crystal & space group & functional & result \\
\hline
Yb$_{3}$SbBr$_{3}$ & Pm-3m, #221 & r2SCAN+rVV10 & average QTAIM charge of Yb 1.45 e; average QTAIM charge of Sb -1.87 e; average QTAIM charge of Br -0.83 e \\
NbAl$_{3}$Ca$_{3}$Si$_{2}$O$_{14}$ & P321, #150 & r2SCAN shifted to the HSE06 gap & direct-transition absorption onset at α = 1 × 10⁴ cm⁻¹ 5.68 eV; computed onset energy in excess of the band gap E$_{g}$ 0.09 eV; direct-transition absorption onset at α = 10 × 10⁴ cm⁻¹ 5.68 eV; 589 nm absorption coefficient due to k-conserving transitions 0.00 per μm; ideal solar cell efficiency η (thickness L = 0.5 μm, direct absorption) 0.0 % \\
barium iridium germanide (BaIr$_{4}$Ge$_{6}$) & Fmm2, #42 & DFT-r2SCAN & avg. Bader vol. (Ba) 22.1 Å3; avg. Bader vol. (Ir) 20.5 Å3; avg. Bader vol. (Ge) 16.9 Å3 \\
PdBiSbO$_{6}$ & P312, #149 & DFT-r2SCAN & shear elastic modulus 64.4 GPa; elastic modulus 169 GPa; Poisson's ratio 0.31; density 7.46 g/cc; bulk modulus (K) 145 GPa; universal elastic anisotropy (A$_{U}$) 0.50 \\
Y$_{5}$SiBi$_{2}$ & Pnma, #62 & r2SCAN+rVV10 & principal component of the electric field gradient at the silicon site 1.68 ×10²¹ V/m²; quadrupole asymmetry parameter for silicon 0.12; principal component of the electric field gradient at the bismuth site -11.1 ×10²¹ V/m²; quadrupole asymmetry parameter for bismuth 0.91; absolute value of the nuclear quadrupole coupling constant of bismuth 113 MHz; max. NQR freq. (Bi) 17.5 MHz \\
calcium cobalt oxide (Ca$_{2}$Co$_{3}$O$_{8}$) & P6$_{3}$mc, #186 & DFT-HSE06 & computed band gap 2.15 eV \\
Zn$_{2}$AgBO$_{4}$ & I-42m, #121 & DFT-r2SCAN & dE_g/dP 20.7 meV/GPa; computed derivative of the band gap with respect to ln V -3.28 eV; computed rate of change of the minimum vertical gap with the natural logarithm of volume -4.20 eV; bulk modulus (K) 158 GPa \\
TlScS$_{2}$O$_{8}$ & P-3m1, #164 & DFT-r2SCAN & n-type DOS effective mass 2.4 m₀; CB effective density of states at room temperature 9.5e+19 cm⁻³; energy separation to the next conduction band 0.25 eV; hole effective mass m$_{h}$* 4.1 m₀; hole DOS effective mass 14 m₀; N$_{v}$ at room temperature 1.4e+21 cm⁻³ \\
AuIn4 & Ccce & DFT-r2SCAN & optical reflectivity R at 450 nm 83 %; optical reflectivity R at 550 nm 83 %; optical reflectivity R at 633 nm 83 %; optical reflectivity R at 650 nm 82 % \\
Ca-Au-Ga compound Ca$_{4}$AuGa & C2/c, #15 & DFT-r2SCAN & V/N 31.2 A^3/atom \\
thallium yttrium neptunium chloride (Tl$_{2}$YNpCl$_{8}$) & P2/m, #10 & r2SCAN+rVV10 & effective mass m$_{n}$* for electrons 13° away from [101] 16 m₀; electron effective mass at 25° from the normal to the bc plane 27 m₀ \\
Ag-Ga-Al compound AgGa$_{2}$Al & P3m1, #156 & DFT-r2SCAN & density of states at the Fermi level 0.37 per eV per atom \\
NaNi2RuO6 & R3 & r2SCAN+U & n-type DOS effective mass 6.7 m₀; CB effective density of states at room temperature 4.3e+20 cm⁻³; energy offset of the next same-spin conduction band 0.14 eV; energy separation to the opposite-spin conduction band minimum 0.70 eV; hole effective mass m$_{h}$* 9.2 m₀; hole DOS effective mass 16 m₀ \\
sodium strontium manganese iodide (Na$_{2}$SrMnI$_{6}$) & R3, #146 & r2SCAN+U+rVV10 & n-type DOS effective mass 6.7 m₀; CB effective density of states at room temperature 4.3e+20 cm⁻³; energy offset of the next same-spin conduction band 0.01 eV; hole effective mass m$_{h}$* 7.8 m₀; hole DOS effective mass 11 m₀; N$_{v}$ at room temperature 9.2e+20 cm⁻³ \\
silver platinum rhodium oxide (Ag$_{3}$PtRh$_{3}$O$_{8}$) & C2/m, #12 & DFT-r2SCAN & ratio of bulk modulus to shear modulus 4.40; longitudinal sound velocity 4.79 km/s; transverse sound velocity 2.00 km/s; average sound velocity 2.26 km/s; Debye characteristic temperature 282 K; minimum phonon thermal conductivity 0.86 W/mK \\
Ba$_{5}$H$_{4}$S$_{2}$ & R-3m, #166 & DFT-HSE06 & computed E$_{g}$ (one spin channel) 3.23 eV \\
chromium titanium oxide (CrTi$_{6}$O$_{12}$) & P-1, #2 & r2SCAN+U & stiffness coefficient c$_{44}$ 103 GPa; stiffness coefficient c$_{55}$ 98.8 GPa; stiffness coefficient c$_{66}$ 115 GPa; stiffness coefficient c$_{14}$ -13.2 GPa; stiffness coefficient c$_{15}$ 5.2 GPa; stiffness coefficient c$_{16}$ 6.4 GPa \\
CaTi2O5 & C2 & GW (G0W0@r2SCAN) & computed band gap 4.00 eV \\
rubidium holmium protactinium selenide (Rb$_{2}$Ho$_{2}$PaSe$_{6}$) & C2/m, #12 & r2SCAN+rVV10 shifted to the HSE06 gap & index of refraction at 589 nm for light polarized perpendicular to the ab-plane 2.14; refractive index for 589 nm light polarised parallel to the b-axis 2.46; real part of the refractive index for E ∥ a at 589 nm 2.46 \\
manganese plutonium selenide (Mn$_{2}$PuSe$_{4}$) & Cmcm, #63 & DFT-r2SCAN & computed band gap 0.00 eV \\
UIn3Tl3Se8 & R-3m & r2SCAN+rVV10 & V/N 28.5 A^3/atom \\
YAu4Ge2 & Cmmm & DFT-r2SCAN & average QTAIM charge of Y 1.83 e; average QTAIM charge of Au -0.49 e; average QTAIM charge of Ge 0.07 e \\
V-Al compound VAl$_{10}$ & Fd-3m, #227 & DFT-r2SCAN & V/N 16.7 A^3/atom \\
Sc6IrGa5 & Cmmm & DFT-r2SCAN & occupation n_3d per Sc atom 1.9; band center ε_3d − E$_{F}$ of occupied Sc states -2.33 eV; occupation n_5d per Ir atom 8.0; band center ε_5d − E$_{F}$ of occupied Ir states -3.20 eV; occupation n_4s per Ga atom 1.2; band center ε_4s − E$_{F}$ of occupied Ga states -6.95 eV \\